compound  theory  remark  σEa of the defect diffusion coefficient over samples, charge +1, 100 to 400 °C [eV]
interstitial H in amorphous In-Ga-Zn oxide (In:Ga:Zn = 1:1:4)  DD-PBE0 + transition-state theory with r2SCAN prefactors  a learned potential made the glass; the activation energy is too high, to judge by measurements  0.13
hydrogen interstitial defect in amorphous In-Ga-Zn oxide of metal composition In:Ga:Zn = 1:4:1  HISS + transition-state theory with r2SCAN prefactors  a learned potential made the glass; the activation energy is too high, to judge by measurements  0.10